First-principles data

According to ωB97M-V/SMD//B3LYP-D4, the second intermediate in the aqueous cleavage of the Si-N bond of Si(OH)F2-NHSiH3 (a cluster model of silicon nitride) by HO2⁻ (keeping its O-O bond) (3 further explicit waters, etchant at 1 mol/L, associative path; at this point: adduct) has a Wiberg bond index of the Si–N bond to the leaving group of 0.45, a central Si atomic charge (IAO) of 1.93 e and an IAO atomic charge on the departing N atom of -0.98 e.